{"formula": "amorphous InGaZnO4 of low density (4.75 g/cm³)", "case": "O atom (bonded to 2 In and 2 Zn; 3.56 Å from the defect) at interstitial H (charge -1; as a hydroxyl; nearest metals In at 2.7 Å, In at 2.8 Å, In at 2.8 Å, Ga at 2.8 Å and Ga at 2.9 Å)", "xc": "r2SCAN", "remark": "not checked against measurements; a learned potential made the glass; it may ionize in a larger cell; metals trap two of the electrons, and in HSE06 such forms are almost never as stable as charge +1; includes a lasting rearrangement of the glass; without the cell's charged background, about 0.2 eV higher per unit of positive charge; with the core hole its sign may differ", "O 1s binding energy shift in the initial-state approximation, relative to the O mean in the pristine film [eV]": -0.08, "defect-induced initial-state shift in the O 1s binding energy of the same atom [eV]": 0.04}
{"formula": "quartz (silica)", "sg": "P3221, #154", "case": "Au_Si, net spin 0 μB at charge -1 and 1 μB at charge -2", "xc": "HSE06", "remark": "a lower electronic state was found; one vibration describes it poorly; such values missed their lab check", "dimensionless Huang–Rhys coupling constant S for the defect relaxing in charge state -1 from its charge -2 geometry": 88, "ħΩ (charge -1, -1/-2 configuration coordinate) [meV]": 19, "dimensionless Huang–Rhys coupling constant S for the defect relaxing in charge state -2 from its charge -1 geometry": 100, "ħΩ (charge -2, -1/-2 configuration coordinate) [meV]": 18, "full width at half maximum of the emission band at 0 K for hole capture at charge -2 [eV]": 0.50}
{"formula": "Ru (10-10), bare", "case": "reaction BuSH → SBu* + H* (by S-H scission; BuSH = butanethiol), 0.92 nm² cell", "xc": "optB88-vdW//r²SCAN+rVV10", "remark": "not checked against measurements; its electronic state is in doubt; r2SCAN+rVV10's magnetism here may be an artefact", "ΔE, separated reactants → adsorbed products [eV]": -3.04}
{"formula": "hydroxylated m-HfO2(-111) with terminal and bridging OH coverages of 2.3 and 2.3 nm⁻²", "case": "Si atom (bonded to 4 Cl, and to O of the surface) of intact adsorbed SiCl4, coverage 0.76 per nm²", "xc": "HSE06 ΔSCF on r²SCAN+rVV10 geometries", "remark": "its lab check passed, but had no case like this; at best metastable, as a reacted form is lower", "Si 2p3/2 XPS binding energy referred to the vacuum level of the surface before adsorption and calibrated to a single measured peak [eV]": 108.98}
{"formula": "Mo(NH)(OH)Cl* → Mo(NH)(OH)* + Cl* on the Mo/N-terminated β-Mo2N(001) surface", "xc": "RPBE//rev-vdW-DF2", "activation barrier relative to the adsorbed reactant [eV]": 0.09}
{"formula": "Cu", "sg": "Fm-3m", "case": "Si-B pair (Si on Cu's site and interstitial B), 108-site supercell, 1.97 Å apart, sharing no host neighbours, B beside 5 Cu", "xc": "r2SCAN", "relaxation volume change ΔV_rel on pairing [Å^3]": 0.8, "greatest distance moved by a host atom [Å]": 0.18, "net Bader charge of silicon [e]": 0.64, "closest Si-Cu contact [Å]": 2.35, "distance of the silicon atom from its nominal lattice position [Å]": 0.38, "net Bader charge of boron [e]": -0.78}
{"formula": "gaseous AlCl(NiPr2)⁺", "case": "singlet, cation of: chloro(diisopropylamido)aluminium", "xc": "ωB97X-D3(BJ)", "Al–Cl separation [Å]": 2.021, "Al–N separation [Å]": 1.716, "∠Cl–Al–N [degrees]": 168}
{"formula": "interstitial H impurity at the asymmetric Σ75 grain boundary (3 -4 0)/(2 -11 10) of bcc Mo, misorientation angle 52.2°", "case": "site ranked 66 of 210 from the most stable by a learned potential, 0.67 solute atoms per nm²", "xc": "r2SCAN", "remark": "not checked against measurements", "segregation energy E_seg, referenced to the lowest-energy site in bulk Mo (negative means segregation is favorable) [eV]": -0.42}
{"formula": "gas-phase electron-impact dissociative ionization BHBr + e⁻ → H⁺ + BBr + 2e⁻", "xc": "ωB97M-V//ωB97X-D3(BJ)", "remark": "not checked against measurements", "thermodynamic energy threshold E_thr at 0 K [eV]": 16.14}
{"formula": "ordered Hf0.5Zr0.5O2", "sg": "Pc, #7", "case": "La_Zr, polar orthorhombic phase, Hf and Zr in alternate (001) planes, charge 0, spin 1/2, about C1 symmetry, nucleus: La with 8 O at 2.30 to 2.94 Å, part of the defect, 2.32 Å from the atom with the most spin", "xc": "PBEsol on HSE06 geometries", "remark": "a lower, rearranged state exists; the isotropic part lacks core polarization", "isotropic hyperfine constant a_iso of ¹³⁹La [MHz]": 74.0, "b(¹³⁹La) (A∥ = a_iso + 2b) [MHz]": 53.2}
{"formula": "clean TiO2-terminated (001) surface of tetragonal SrTiO3", "case": "etch step *Ti + *OH + HCl(g) → *Ti-Cl + H2O(g) (HCl turning OH into H2O, with its Cl going to Ti; once the site has reacted with 1 HCl), 1.21 nm² cell", "xc": "r²SCAN+rVV10", "transition-state Bader charge of the reacting O atom [e]": -1.28, "transition-state Bader charge of the reacting Cl atom [e]": -0.47, "transition-state Bader charge of the reacting H atom [e]": 0.44}
{"formula": "hydroxylated monoclinic ZrO2(-111) facet bearing 4.5 bridging OH groups per square nanometer", "case": "reaction RuCp2 → Ru(C5H5)* + C5H5* (RuCp2 = bis(cyclopentadienyl)ruthenium), 1.33 nm² cell", "xc": "ωB97M-V//r²SCAN+rVV10", "remark": "not checked against measurements", "reaction energy from the separated reactants to the adsorbed products, with the surface annealed [eV]": 0.57}